Calculated properties

Task: estimate the r2SCAN+rVV10 result for the K2Hg3Ge2S8 (11-1) surface [C2] (outermost layer half a layer of K, subsurface S and, on the other side, outermost layer half a layer of K, subsurface K and S).
Answer: surface energy averaged over both terminations 0.38 J/m² and mean direction-averaged surface stress (tensile positive) 0.2 N/m

Q: What does DFT (r2SCAN) give for the MnFe14Ga (010) surface [Cmmm] (outermost layer 8 Fe, subsurface MnFe6Ga and, on the other side, outermost layer MnFe6Ga, subsurface 8 Fe)?
A: The surface energy averaged over both terminations is 2.29 J/m² and the mean direction-averaged surface stress (tensile positive) is 1.2 N/m.

Task: estimate the DFT (r2SCAN) result for the Ca4YIn5 (100) surface [P4/mmm] (outermost layer Ca4Y, subsurface 5 In and, on the other side, outermost layer 5 In, subsurface Ca4Y).
Answer: surface energy averaged over both terminations 0.98 J/m² and mean direction-averaged surface stress (tensile positive) 0.5 N/m

Q: What does DFT (r2SCAN) give for the Fe3AlC (01-12) surface [R-3m] (outermost layer 2 Fe, subsurface FeAlC and, on the other side, outermost layer FeAlC, subsurface 2 Fe)?
A: The surface energy averaged over both terminations is 2.50 J/m² and the mean direction-averaged surface stress (tensile positive) is 2.0 N/m.

Q: What does DFT (r2SCAN) give for the Sr2Rh4PtB4 (001) surface [Fmmm] (outermost layer Rh2Pt, subsurface 2 B and, on the other side, outermost layer 2 B, subsurface Sr)?
A: The surface energy averaged over both terminations is 2.03 J/m² and the mean direction-averaged surface stress (tensile positive) is 0.6 N/m.

Task: estimate the DFT (r2SCAN) result for the RhPt4 (101) surface [I4/m] (outermost layer Pt, subsurface Pt, Pt and Pt and, on the other side, outermost layer Rh, subsurface Pt).
Answer: surface energy averaged over both terminations 2.15 J/m² and mean direction-averaged surface stress (tensile positive) 2.9 N/m

Task: estimate the DFT (r2SCAN) result for the Ta3Al2C (111) surface [P4_132] (outermost layer Al, subsurface Ta3C and, on the other side, outermost layer 3 Al, subsurface 3 Ta).
Answer: surface energy averaged over both terminations 2.61 J/m² and mean direction-averaged surface stress (tensile positive) 1.8 N/m

Task: estimate the r2SCAN+U result for the (001) surface of Ca3Co2O6 [C2/c] (ending in O over CaCo and, on the other side, ending in Ca over O).
Answer: surface energy averaged over both terminations 1.29 J/m², ESS − EV (filled surface states) 0.63 eV and mean direction-averaged surface stress (tensile positive) -0.8 N/m

Task: estimate the DFT (r2SCAN) result for the Y3Mg3AgAu2 (11-21) surface [P-62m] (outermost layer half a layer of MgAg, subsurface 2 Au and, on the other side, outermost layer half a layer of MgAg, subsurface Y).
Answer: surface energy averaged over both terminations 1.13 J/m² and mean direction-averaged surface stress (tensile positive) 0.4 N/m

Task: estimate the DFT (r2SCAN) result for the Zr2FePdBi2 (001) surface [I-42d] (outermost layer FePd, subsurface Zr2Bi2 and, on the other side, outermost layer Zr2Bi2, subsurface FePd).
Answer: surface energy averaged over both terminations 1.56 J/m² and mean direction-averaged surface stress (tensile positive) 1.0 N/m

Task: estimate the DFT (r2SCAN) result for the (10-10) surface of Ba3ZnTa2O9 [P-3m1] (ending in half a plane of BaZnO over 2 O).
Answer: surface energy averaged over both terminations 1.09 J/m², ESS − EV (filled surface states) 0.20 eV and mean direction-averaged surface stress (tensile positive) 0.1 N/m

Q: What does DFT (r2SCAN) give for the D023 MnPd3 (101) surface [I4/mmm] (outermost layer Pd, subsurface Pd, Pd, Pd and Pd and, on the other side, outermost layer Mn, subsurface Pd and Mn)?
A: The surface energy averaged over both terminations is 1.84 J/m² and the mean direction-averaged surface stress (tensile positive) is 1.5 N/m.

Task: estimate the DFT (r2SCAN) result for the NbFe4Ru (110) surface [F-43m] (outermost layer 2 Fe, subsurface NbFe2Ru and, on the other side, outermost layer NbFe2Ru, subsurface 2 Fe).
Answer: surface energy averaged over both terminations 2.54 J/m² and mean direction-averaged surface stress (tensile positive) 2.4 N/m

Task: estimate the DFT (r2SCAN) result for the ScMn4Al8 (100) surface [I4/mmm] (outermost layer Al, subsurface Al and 4 Mn and, on the other side, outermost layer ScAl4, subsurface Al).
Answer: surface energy averaged over both terminations 1.59 J/m² and mean direction-averaged surface stress (tensile positive) 0.3 N/m

Q: What does DFT (r2SCAN) give for the Mo8P5 (100) surface [Pm] (outermost layer P, subsurface Mo and, on the other side, outermost layer P, subsurface 2 Mo)?
A: The surface energy averaged over both terminations is 2.11 J/m² and the mean direction-averaged surface stress (tensile positive) is 1.8 N/m.

Q: What does DFT (r2SCAN) give for the Cu2HgSiSeS3 (11-1) surface [Cm] (outermost layer half a layer of Hg, subsurface S and Cu)?
A: The surface energy averaged over both terminations is 0.43 J/m² and the mean direction-averaged surface stress (tensile positive) is -0.5 N/m.

Q: What does DFT (r2SCAN) give for the GdBiO4 (10-1) surface [P2_1/c] (outermost layer half a layer of O, subsurface 2 O, half a layer of O and Bi)?
A: The surface energy averaged over both terminations is 1.06 J/m², the ESS − EV (filled surface states) is 0.78 eV and the mean direction-averaged surface stress (tensile positive) is -0.9 N/m.

Q: What does DFT (r2SCAN) give for the Y2CdGe2 (001) surface [P4/mbm] (outermost layer 2 Y, subsurface CdGe2 and, on the other side, outermost layer CdGe2, subsurface 2 Y)?
A: The surface energy averaged over both terminations is 1.70 J/m² and the mean direction-averaged surface stress (tensile positive) is 0.0 N/m.

Task: estimate the DFT (r2SCAN) result for the Ca2NiO4 (101) surface [I4/mmm] (outermost layer NiO, subsurface O and, on the other side, outermost layer O, subsurface Ca).
Answer: surface energy averaged over both terminations 1.17 J/m² and mean direction-averaged surface stress (tensile positive) 0.4 N/m

Task: estimate the r2SCAN+rVV10 result for the Y3InO (011) surface [Ama2] (outermost layer Y, subsurface In).
Answer: surface energy averaged over both terminations 1.21 J/m² and mean direction-averaged surface stress (tensile positive) 0.6 N/m

Task: estimate the DFT (r2SCAN) result for the Sc2TeSe (10-11) surface [R3m] (outermost layer Sc, subsurface Se and, on the other side, outermost layer Sc, subsurface Te).
Answer: surface energy averaged over both terminations 1.01 J/m² and mean direction-averaged surface stress (tensile positive) -0.3 N/m

Q: What does DFT (r2SCAN) give for the kesterite-type Cu2ZnSnSe4 (001) surface (outermost layer 2 Se, subsurface CuZn and, on the other side, outermost layer CuSn, subsurface 2 Se)?
A: The surface energy averaged over both terminations is 0.80 J/m² and the mean direction-averaged surface stress (tensile positive) is 0.9 N/m.

Q: What does DFT (r2SCAN) give for the (001) surface of Fe6SnSi [P4/mmm] (ending in 2 Fe over FeSi and, on the other side, ending in FeSn over 2 Fe)?
A: The surface energy averaged over both terminations is 1.58 J/m² and the mean direction-averaged surface stress (tensile positive) is 1.5 N/m.

Task: estimate the r2SCAN+U result for the Sr3ZnCoO6 (100) surface [C2/c] (outermost layer O, subsurface Sr and, on the other side, outermost layer O, subsurface SrZn).
Answer: surface energy averaged over both terminations 1.01 J/m², ESS − EV (filled surface states) 0.17 eV, depth of empty surface states below the conduction band minimum 0.40 eV and mean direction-averaged surface stress (tensile positive) 0.7 N/m

Q: What does DFT (r2SCAN) give for the (10-11) surface of AgCuGa2O4 [P-6m2] (ending in half a plane of Ga over O)?
A: The surface energy averaged over both terminations is 1.31 J/m², the depth of empty surface states below the conduction band minimum is 0.33 eV and the mean direction-averaged surface stress (tensile positive) is 0.2 N/m.

Q: What does DFT (r2SCAN) give for the CaYRh2Ga (101) surface [Imm2] (outermost layer half a layer of Ga, subsurface Y and, on the other side, outermost layer half a layer of Ga, subsurface Ca)?
A: The surface energy averaged over both terminations is 1.33 J/m² and the mean direction-averaged surface stress (tensile positive) is 2.0 N/m.

Task: estimate the DFT (r2SCAN) result for the LiRhGa2 (111) surface [Fm-3m] (outermost layer Li, subsurface Ga and, on the other side, outermost layer Ga, subsurface Rh).
Answer: surface energy averaged over both terminations 1.00 J/m² and mean direction-averaged surface stress (tensile positive) 1.8 N/m

Task: estimate the DFT (r2SCAN) result for the MgTi3V5O16 (010) surface [P1] (outermost layer half a layer of O, subsurface O).
Answer: surface energy averaged over both terminations 0.97 J/m² and mean direction-averaged surface stress (tensile positive) 0.8 N/m

Task: estimate the DFT (r2SCAN) result for the Zr6ON (10-11) surface [R32] (outermost layer Zr, subsurface N, Zr and Zr and, on the other side, outermost layer Zr, subsurface O).
Answer: surface energy averaged over both terminations 1.98 J/m² and mean direction-averaged surface stress (tensile positive) 1.9 N/m

Task: estimate the DFT (r2SCAN) result for the CaFe2As2 (001) surface [I4/mmm] (outermost layer Ca, subsurface As and, on the other side, outermost layer As, subsurface 2 Fe).
Answer: surface energy averaged over both terminations 0.99 J/m² and mean direction-averaged surface stress (tensile positive) 0.1 N/m

Task: estimate the DFT (r2SCAN) result for the MgHfRhIn (100) surface [P4mm] (outermost layer MgHf, subsurface RhIn and, on the other side, outermost layer RhIn, subsurface MgHf).
Answer: surface energy averaged over both terminations 1.70 J/m² and mean direction-averaged surface stress (tensile positive) 0.6 N/m

Q: What does r2SCAN+rVV10 give for the Ag2Al2TeSe3 (001) surface [C2] (outermost layer Se, subsurface Al and, on the other side, outermost layer Ag, subsurface Te)?
A: The surface energy averaged over both terminations is 0.47 J/m² and the mean direction-averaged surface stress (tensile positive) is 0.3 N/m.